Computed values

[LC-ωPBE-D3(BJ)/SMD//B3LYP-D4 with no outer waters] aqueous half-reaction [AsO2(OH)2]⁻ + 2 H⁺ + 2 e⁻ ⇌ [AsO(OH)2]⁻ + H2O (remark: the same calculation in ωB97M-V/SMD missed its lab check; the method's mean absolute error on like measurements is 0.44 V): E⁰ vs. standard hydrogen electrode = 0.27 V
[ωB97M-V/SMD//B3LYP-D4 with no outer waters and a literature proton hydration energy] aqueous half-reaction [Co(NH3)2(H2O)4]³⁺ + e⁻ ⇌ [Co(NH3)2(H2O)4]²⁺ (remark: this method missed its lab check; the method's mean absolute error on like measurements is 0.49 V): E⁰ vs. standard hydrogen electrode = 2.06 V
[ωB97M-V/C-PCM//B3LYP-D4 with no outer waters] the aqueous half-reaction [Pd(OH)4(H2O)2] + 2 H⁺ + 2 e⁻ ⇌ [Pd(OH)2(H2O)2] + 2 H2O (remark: the same calculation in ωB97M-V/SMD missed its lab check): E⁰ vs. standard hydrogen electrode = 1.64 V
[LC-ωPBE-D3(BJ)/SMD//B3LYP-D4 with no outer waters and a literature proton hydration energy] aqueous half-reaction [Ru(C2H3O2)(H2O)5]²⁺ + e⁻ ⇌ [Ru(C2H3O2)(H2O)5]⁺, ligand, in any protonation state: acetate (remark: the same calculation in ωB97M-V/SMD missed its lab check; the method's mean absolute error on like measurements is 0.44 V): E⁰ vs. standard hydrogen electrode = 0.31 V
[PBE0-D3(BJ)/SMD//B3LYP-D4 with no outer waters and a literature proton hydration energy] aqueous half-reaction [Ru(NH3)3(H2O)3]³⁺ + e⁻ ⇌ [Ru(NH3)3(H2O)3]²⁺ (remark: the same calculation in ωB97M-V/SMD missed its lab check; the method's mean absolute error on like measurements is 0.38 V): E⁰ vs. standard hydrogen electrode = 0.44 V
[PBE0-D3(BJ)/SMD//B3LYP-D4 with 12 explicit outer waters] aqueous half-reaction [Mn(H2O)6]³⁺ + e⁻ ⇌ [Mn(H2O)6]²⁺ (remark: the method's mean absolute error on like measurements is 0.19 V): E⁰ vs. standard hydrogen electrode = 1.53 V
[ωB97M-V/SMD//B3LYP-D4 with 12 explicit outer waters] aqueous half-reaction [RuO3(OH)(H2O)]⁻ + H2O + 2 H⁺ + 2 e⁻ ⇌ [Ru(OH)5(H2O)]⁻ (remark: the method's mean absolute error on like measurements is 0.19 V): E⁰ vs. standard hydrogen electrode = 1.35 V
[ωB97M-V/SMD//B3LYP-D4 with 12 explicit outer waters] the aqueous half-reaction [RuO(H2O)5]²⁺ + H⁺ + e⁻ ⇌ [Ru(OH)(H2O)5]²⁺ (remark: the method's mean absolute error on like measurements is 0.19 V): E⁰ vs. standard hydrogen electrode = 1.32 V
[LC-ωPBE-D3(BJ)/SMD//B3LYP-D4 with no outer waters] aqueous half-reaction [SeO3(OH)]⁻ + 2 H⁺ + 2 e⁻ ⇌ [SeO2(OH)]⁻ + H2O (remark: the same calculation in ωB97M-V/SMD missed its lab check; the method's mean absolute error on like measurements is 0.44 V): E⁰ vs. standard hydrogen electrode = 0.86 V
[ωB97M-V/C-PCM//B3LYP-D4 with no outer waters and a literature proton hydration energy] aqueous half-reaction [VF3(H2O)3] + e⁻ ⇌ [VF3(H2O)3]⁻ (remark: the same calculation in ωB97M-V/SMD missed its lab check): E⁰ vs. standard hydrogen electrode = -1.33 V
[ωB97M-V/SMD//B3LYP-D4 with 12 explicit outer waters] aqueous half-reaction [Cu(C7H3NO4)(H2O)2] + e⁻ ⇌ [Cu(C7H3NO4)(H2O)2]⁻, ligand, in any protonation state: dipicolinate (remark: the method's mean absolute error on like measurements is 0.19 V): E⁰ vs. standard hydrogen electrode = -0.10 V
[ωB97M-V/SMD//B3LYP-D4 with no outer waters] aqueous half-reaction [MoO3(OH)]⁻ + H2O + H⁺ + e⁻ ⇌ [MoO(OH)4]⁻ (remark: this method missed its lab check; the method's mean absolute error on like measurements is 0.49 V): E⁰ vs. standard hydrogen electrode = -0.05 V
[r2SCAN-D4/SMD//B3LYP-D4 with no outer waters] aqueous one-electron redox couple [VO(OH)(H2O)4]⁺, H⁺/[V(OH)2(H2O)4]⁺ (remark: the same calculation in ωB97M-V/SMD missed its lab check; the method's mean absolute error on like measurements is 0.26 V): E⁰ vs. standard hydrogen electrode = 0.08 V
[PBE0-D3(BJ)/SMD//B3LYP-D4 with no outer waters and a literature proton hydration energy] aqueous half-reaction [MoO3F2(H2O)]²⁻ + e⁻ ⇌ [MoO2F2(OH)2]³⁻ (remark: the same calculation in ωB97M-V/SMD missed its lab check; the method's mean absolute error on like measurements is 0.38 V): E⁰ vs. standard hydrogen electrode = -1.61 V
[ωB97M-V/C-PCM//B3LYP-D4 with no outer waters and a literature proton hydration energy] aqueous half-reaction [Ir(NH3)(H2O)5]⁴⁺ + e⁻ ⇌ [Ir(NH3)(H2O)5]³⁺ (remark: the same calculation in ωB97M-V/SMD missed its lab check): E⁰ vs. standard hydrogen electrode = 4.18 V
[r2SCAN-D4/SMD//B3LYP-D4 with 12 explicit outer waters] reduction half-cell [Pd(OH)3(H2O)3]⁺ + 2 e⁻ ⇌ [Pd(OH)3(H2O)]⁻ + 2 H2O (aqueous) (remark: the method's mean absolute error on like measurements is 0.30 V): E⁰ vs. standard hydrogen electrode = 0.84 V